[r2SCAN+SOC] CaCr4C4 (space group No. 87): orbital moment of Cr for a-axis magnetisation = 0.006 Bohr magnetons
[r2SCAN] Nb4AuSiC2 (space group P-6m2): principal EFG component Vzz at the Au site = -35.5 ×10²¹ V/m², η of the EFG at Au = 0.00, abs(CQ) for Au = 470 MHz, highest ν_NQR(Au) = 235 MHz
[r2SCAN+SOC] Ta2Co3Rh3 (space group No. 47): orbital moment μL of Ta for spins parallel to the c axis = -0.013 Bohr magnetons, Ta orbital magnetic moment (spin quantization axis along b) = -0.011 Bohr magnetons
[r2SCAN] K2CoTe3O12 (space group No. 166): abs(CQ) for Co = 117 MHz, highest ν_NQR(Co) = 25.0 MHz, principal EFG component Vzz at the Te site = -19.5 ×10²¹ V/m², η of the EFG at Te = 0.11
[r2SCAN] Fe2AlGe (space group No. 123): antiferromagnetic ordering temperature = 696 K, MFA critical temperature Tc = 886 K, ΘCW = -879 K, magnon band width = 414 meV, maximum spin-wave velocity = 110 km/s, min. magnon speed = 79 km/s
[r2SCAN] TiMn (space group No. 227): calculated E_gap = 0.00 eV
[r2SCAN+SOC] IrS2 (space group No. 62) (remark: The undoped crystal's own electrons and holes change the coefficient by 10 μV/K or more up to 10¹⁸ per cm³ at 600 K and up to 10²⁰ at 900 K, and the second set's often at heavier doping and lower temperature too. Those values hang on the gap, and on giving electrons and holes the same relaxation time. r2SCAN usually makes a gap too narrow. HSE06 gives these bands a gap of 1.11 eV): Seebeck coefficient at zero doping and T = 300 K = 147 μV/K
[r2SCAN+SOC] TiMn2Al5 (space group I4/mmm): magnetocrystalline anisotropy coefficient = 0.24 MJ/m³, MCA energy = 0.087 meV per magnetic atom, magnetic anisotropy field HK = 1.1 T, magnetic hardness parameter √(K/(μ₀M_s²)) = 0.99, upper bound on (BH)_max = 61 kJ/m³
[HSE06+SOC] 51R-SiC (space group No. 160), holes: Seebeck coefficient at 900 K and a carrier concentration of 1e+18 cm⁻³ = 739 μV/K, Seebeck coefficient at 900 K and a carrier concentration of 1e+19 cm⁻³ = 541 μV/K, Seebeck coefficient at 900 K and a carrier concentration of 1e+20 cm⁻³ = 344 μV/K, Seebeck coefficient at 900 K and a carrier concentration of 1e+21 cm⁻³ = 160 μV/K
[r2SCAN with HSE06 band edges] BaAgP3O9 (space group No. 19), Ba(Ag), in the growth that favours it most: defect formation energy E^f for a mid-gap Fermi level = 2.00 eV
[r2SCAN] Mn3Pd3Au2 (space group No. 47), Mössbauer signal from 197Au nuclei: gold quadrupole splitting Δ = 0.97 mm/s, principal EFG component Vzz at the Au site = 8.52 ×10²¹ V/m², η of the EFG at Au = 0.69
[r2SCAN+SOC] VFe6Pd12 (space group No. 148): orbital moment μL of V for spins parallel to the c axis = -0.005 Bohr magnetons, orbital moment μL of Fe for spins parallel to the c axis = 0.052 Bohr magnetons, orbital moment of V for a-axis magnetisation = 0.002 Bohr magnetons, orbital moment of Fe for a-axis magnetisation = 0.063 Bohr magnetons